Simulation summary

Task: estimate the r²SCAN+rVV10 result for BaW$_{6}$Te$_{6}$ [P-6, hexagonal].
Answer: crystallographic density D$_{x}$ 9.31 g cm⁻³, atomisation energy per atom 5.55 eV per atom and Fermi-level density of states 0.19 per eV per atom

Q: What does r2SCAN meta-GGA give for AgAu$_{4}$I$_{5}$ [C2, monoclinic]?
A: The crystallographic density D$_{x}$ is 7.07 g cm⁻³, the energy relative to competing phases is 42 meV/atom and the atomisation energy per atom is 2.38 eV per atom.

Q: What does r²SCAN+rVV10 give for vacancy-ordered double perovskite Cs2TeBr6 [Fm-3m]?
A: The crystallographic density D$_{x}$ is 4.52 g cm⁻³, the energy relative to competing phases is -115 meV/atom and the atomisation energy per atom is 2.69 eV per atom.

Task: estimate the r2SCAN meta-GGA result for ordered BaLaHg$_{0.5}$Zn$_{0.5}$Tl [P-4m2, tetragonal].
Answer: crystallographic density D$_{x}$ 7.68 g cm⁻³, atomisation energy per atom 2.67 eV per atom and Fermi-level density of states 0.477 per eV per atom

Q: What does r2SCAN meta-GGA give for TiMo$_{7}$ [P4/mmm, tetragonal]?
A: The crystallographic density D$_{x}$ is 9.57 g cm⁻³, the energy relative to competing phases is 5 meV/atom, the atomisation energy per atom is 5.60 eV per atom and the Fermi-level density of states is 0.49 per eV per atom.

Task: estimate the r2SCAN meta-GGA result for TlTaO$_{3}$ [P2$_{1}$/c, monoclinic].
Answer: crystallographic density D$_{x}$ 8.69 g cm⁻³, energy relative to competing phases 16 meV/atom and atomisation energy per atom 6.15 eV per atom

Task: estimate the r²SCAN+rVV10 result for LaCo4Sn3Sb9 [P1].
Answer: crystallographic density D$_{x}$ 8.09 g cm⁻³, energy relative to competing phases -8 meV/atom and atomisation energy per atom 3.80 eV per atom

Task: estimate the r²SCAN+U result for CuO [P3221].
Answer: crystallographic density D$_{x}$ 6.81 g cm⁻³ and energy relative to competing phases 81 meV/atom
Experiment gives CuO (monoclinic, C2/c) a density of 6.4 g/cm³ (298 K).